Simulation summary

K3(SeO4)F in I4/mcm, holes by HSE06+SOC -> Seebeck coefficient at 900 K (doping 1e+18 per cm³) 845 μV/K, Seebeck coefficient at 900 K (doping 1e+19 per cm³) 646 μV/K, Seebeck coefficient at 900 K (doping 1e+20 per cm³) 448 μV/K, Seebeck coefficient at 900 K (doping 1e+21 per cm³) 248 μV/K
tetragonal Ag₃SbO₄ in P4₁22, tetragonal, hole-type charge carriers by r²SCAN+SOC (remark: The undoped crystal's own electrons and holes change the coefficient by 10 μV/K or more up to 10¹⁹ per cm³ at 300 K, up to 10²⁰ at 600 K and up to 10²¹ at 900 K, and the second set's often at heavier doping and lower temperature too. Those values, of which some even have their sign reversed, hang on the gap, and on giving electrons and holes the same relaxation time. r2SCAN usually makes a gap too narrow. HSE06 gives these bands a gap of 1.04 eV) -> Seebeck coefficient at 900 K (doping 1e+18 per cm³) -161 μV/K, Seebeck coefficient at 900 K (doping 1e+19 per cm³) -157 μV/K, Seebeck coefficient at 900 K (doping 1e+20 per cm³) -52 μV/K, Seebeck coefficient at 900 K (doping 1e+21 per cm³) 169 μV/K
monoclinic Sc₂GeO₅ in C2/c, monoclinic, hole-type charge carriers by r²SCAN+SOC (remark: The holes are so heavy that they may hop rather than move in bands, which the calculation assumes) -> Seebeck coefficient at 900 K (doping 1e+18 per cm³) 811 μV/K, Seebeck coefficient at 900 K (doping 1e+19 per cm³) 613 μV/K, Seebeck coefficient at 900 K (doping 1e+20 per cm³) 415 μV/K, Seebeck coefficient at 900 K (doping 1e+21 per cm³) 217 μV/K
tetragonal Ba₃Sc₂O₅F₂ in I4/mmm, tetragonal, n-type conduction by r²SCAN+SOC -> Seebeck coefficient at 900 K (doping 1e+18 per cm³) -745 μV/K, Seebeck coefficient at 900 K (doping 1e+19 per cm³) -547 μV/K, Seebeck coefficient at 900 K (doping 1e+20 per cm³) -353 μV/K, Seebeck coefficient at 900 K (doping 1e+21 per cm³) -181 μV/K
T-YNbO₄, hole-type charge carriers by HSE06+SOC -> Seebeck coefficient at 900 K (doping 1e+18 per cm³) 841 μV/K, Seebeck coefficient at 900 K (doping 1e+19 per cm³) 643 μV/K, Seebeck coefficient at 900 K (doping 1e+20 per cm³) 444 μV/K, Seebeck coefficient at 900 K (doping 1e+21 per cm³) 247 μV/K
3R-Lu₂CCl₂, n-type conduction by r²SCAN+SOC (remark: The undoped crystal's own electrons and holes change the coefficient by 10 μV/K or more up to 10¹⁸ per cm³ at 900 K, and the second set's often at heavier doping and lower temperature too. Those values hang on the gap, and on giving electrons and holes the same relaxation time. r2SCAN usually makes a gap too narrow. HSE06 gives these bands a gap of 1.68 eV) -> Seebeck coefficient at 900 K (doping 1e+18 per cm³) -636 μV/K, Seebeck coefficient at 900 K (doping 1e+19 per cm³) -502 μV/K, Seebeck coefficient at 900 K (doping 1e+20 per cm³) -304 μV/K, Seebeck coefficient at 900 K (doping 1e+21 per cm³) -112 μV/K
CuSbAs2 in I-42d, electrons by r²SCAN+SOC (remark: The undoped crystal's own electrons and holes change the coefficient by 10 μV/K or more up to 10²⁰ per cm³ at 300 K, up to 10²⁰ at 600 K and up to 10²¹ at 900 K, and the second set's often at heavier doping and lower temperature too. Those values, of which some even have their sign reversed, hang on the overlap, and on giving electrons and holes the same relaxation time. r2SCAN can close a real gap. HSE06 gives these bands no gap) -> Seebeck coefficient at 900 K (doping 1e+18 per cm³) 0 μV/K, Seebeck coefficient at 900 K (doping 1e+19 per cm³) -2 μV/K, Seebeck coefficient at 900 K (doping 1e+20 per cm³) -17 μV/K, Seebeck coefficient at 900 K (doping 1e+21 per cm³) -77 μV/K
orthorhombic ZrGeTeSe₃ in Cmc2₁, orthorhombic, hole-type charge carriers by HSE06+SOC -> Seebeck coefficient at 900 K (doping 1e+18 per cm³) 430 μV/K, Seebeck coefficient at 900 K (doping 1e+19 per cm³) 360 μV/K, Seebeck coefficient at 900 K (doping 1e+20 per cm³) 178 μV/K, Seebeck coefficient at 900 K (doping 1e+21 per cm³) 55 μV/K
orthorhombic BaYCuSeS₂ in Cmcm, orthorhombic, hole-type charge carriers by r²SCAN+SOC -> Seebeck coefficient at 900 K (doping 1e+18 per cm³) 703 μV/K, Seebeck coefficient at 900 K (doping 1e+19 per cm³) 509 μV/K, Seebeck coefficient at 900 K (doping 1e+20 per cm³) 314 μV/K, Seebeck coefficient at 900 K (doping 1e+21 per cm³) 138 μV/K
trigonal Hf₂N₂S in P3̄m1, trigonal, n-type conduction by HSE06+SOC -> Seebeck coefficient at 900 K (doping 1e+18 per cm³) -594 μV/K, Seebeck coefficient at 900 K (doping 1e+19 per cm³) -396 μV/K, Seebeck coefficient at 900 K (doping 1e+20 per cm³) -207 μV/K, Seebeck coefficient at 900 K (doping 1e+21 per cm³) -67 μV/K
cubic Cs₂PbCl₆ in Fm3̄m, cubic, n-type conduction by HSE06+SOC -> Seebeck coefficient at 900 K (doping 1e+18 per cm³) -546 μV/K, Seebeck coefficient at 900 K (doping 1e+19 per cm³) -349 μV/K, Seebeck coefficient at 900 K (doping 1e+20 per cm³) -166 μV/K
cubic AgF in Pm3̄m, cubic, n-type conduction by HSE06+SOC -> Seebeck coefficient at 900 K (doping 1e+18 per cm³) -500 μV/K, Seebeck coefficient at 900 K (doping 1e+19 per cm³) -308 μV/K, Seebeck coefficient at 900 K (doping 1e+20 per cm³) -131 μV/K
orthorhombic WGe₂ in Pnma, orthorhombic, hole-type charge carriers by HSE06+SOC -> Seebeck coefficient at 900 K (doping 1e+18 per cm³) 6 μV/K, Seebeck coefficient at 900 K (doping 1e+19 per cm³) 7 μV/K, Seebeck coefficient at 900 K (doping 1e+20 per cm³) 13 μV/K, Seebeck coefficient at 900 K (doping 1e+21 per cm³) 44 μV/K
Ca3Al3SbSi2O14 in P321, holes by HSE06+SOC (remark: The holes are so heavy that they may hop rather than move in bands, which the calculation assumes) -> Seebeck coefficient at 900 K (doping 1e+18 per cm³) 868 μV/K, Seebeck coefficient at 900 K (doping 1e+19 per cm³) 670 μV/K, Seebeck coefficient at 900 K (doping 1e+20 per cm³) 472 μV/K, Seebeck coefficient at 900 K (doping 1e+21 per cm³) 274 μV/K
tetragonal AgCd₂AlO₄ in I4̄2m, tetragonal, hole-type charge carriers by HSE06+SOC -> Seebeck coefficient at 900 K (doping 1e+18 per cm³) 800 μV/K, Seebeck coefficient at 900 K (doping 1e+19 per cm³) 622 μV/K, Seebeck coefficient at 900 K (doping 1e+20 per cm³) 424 μV/K, Seebeck coefficient at 900 K (doping 1e+21 per cm³) 225 μV/K
monoclinic Cu₂Al₂SeS₃ in C2, monoclinic, hole-type charge carriers by HSE06+SOC -> Seebeck coefficient at 900 K (doping 1e+18 per cm³) 770 μV/K, Seebeck coefficient at 900 K (doping 1e+19 per cm³) 572 μV/K, Seebeck coefficient at 900 K (doping 1e+20 per cm³) 378 μV/K, Seebeck coefficient at 900 K (doping 1e+21 per cm³) 204 μV/K